With r2SCAN, we obtain for Ti4MoWC4 (space group Pm) (+0.75% biaxial strain in the (001) plane) a N(E) within ~0.2 eV of EF of 0.291 states/eV per atom, a strain-induced change in total energy of 2.049 meV per atom and an avg. in-plane stress (+ = tension) of 3.525 GPa.
Calculations on orthorhombic FrPdO₂ (space group Cmcm, orthorhombic) with HISS yield a N(E) within ~0.2 eV of EF of 0.467 states/eV per atom.
With r2SCAN, we obtain for tetragonal Mn₄Fe₂GeSi (space group P4̄m2, tetragonal) (remark: doubtful) a N(E) within ~0.2 eV of EF of 0.437 states/eV per atom, a near-EF spin polarization of 79.01 % and a highest spin moment of any atom of 3.260 Bohr magnetons.
With PBEsol, we obtain for cubic NbAlCo₄ (space group F4̄3m, cubic) a N(E) within ~0.2 eV of EF of 1.233 states/eV per atom, an arithmetic mean of the Voigt and Reuss shear moduli of 101.4 GPa, a modulus of elasticity (Hill average) of 266.8 GPa, an elastic stiffness constant C11 of 349.9 GPa, an elastic stiffness constant C12 of 187.2 GPa and an elastic stiffness constant C44 of 117.5 GPa.
With WC, we obtain for D022 VNi₃ a N(E) within ~0.2 eV of EF of 0.667 states/eV per atom and a Fermi-surface average of vF of 2.721 10⁵ m/s.
Calculations on orthorhombic Zr₂AuAg (space group Pmm2, orthorhombic) (on the lattice of Zr2AuZn) with r2SCAN yield a N(E) within ~0.2 eV of EF of 1.021 states/eV per atom, a Fermi-surface average of vF of 3.248 10⁵ m/s, a direction-averaged Drude plasma frequency of 4.763 eV and an orientation-averaged ρλ product of 9.712 10⁻¹⁶ Ω m².
With r2SCAN, we obtain for rhombohedral Y₂CrN (space group R3̄m, rhombohedral) (-1.5% biaxial strain in the (0001) plane) a N(E) within ~0.2 eV of EF of 0.520 states/eV per atom, a Fermi-surface average of vF of 3.300 10⁵ m/s, a near-EF spin polarization of 13.75 %, a highest spin moment of any atom of 4.127 Bohr magnetons, a strain-induced change in total energy of 5.586 meV per atom and an avg. in-plane stress (+ = tension) of -3.042 GPa.
With HSE06, we obtain for tetragonal Sc₃Pd₂Au (space group P4/mmm, tetragonal) a N(E) within ~0.2 eV of EF of 0.509 states/eV per atom.
With r²SCAN+rVV10, we obtain for rhombohedral Mg₂Co₃Ga (space group R3̄m, rhombohedral) a N(E) within ~0.2 eV of EF of 0.330 states/eV per atom, a near-EF spin polarization of -23.38 % and a highest spin moment of any atom of 1.603 Bohr magnetons.
Calculations on K2CdF6 (space group Fm-3m) with PBEsol (remark: doubtful: a missing or small moment may come from starting with too little spin, or none) yield a N(E) within ~0.2 eV of EF of 0.889 states/eV per atom.
With PBEsol, we obtain for rhombohedral Cd₃Sn₂Se₂Te₃ (space group R3m, rhombohedral) (on the lattice of Pb3Sn2Se2Te3) a N(E) within ~0.2 eV of EF of 0.123 states/eV per atom.
Calculations on Ta4C (space group I41/amd) (on the lattice of V4C) with PBEsol yield a N(E) within ~0.2 eV of EF of 0.606 states/eV per atom.